Simulation summary

Q: What does r2SCAN give for the (0001) face of yttrium cobalt silicide (YCoSi2) (space group P63/mmc, hexagonal) (ISPIN = 1)?
A: The surface energy is 1.75 J/m².

Task: estimate the r2SCAN result for the (10-17) face of Mg2Ni3Ga intermetallic (space group R-3m, rhombohedral) (ISPIN = 1).
Answer: surface energy 1.77 J/m²

Q: What does r2SCAN give for the (100) face of Zr6SiBr8Cl4 (space group P-1, triclinic)?
A: The surface energy is 0.10 J/m².

Task: estimate the r2SCAN result for the (100) face of Ti15W17 intermetallic (space group Fm-3m, cubic).
Answer: surface energy 2.89 J/m²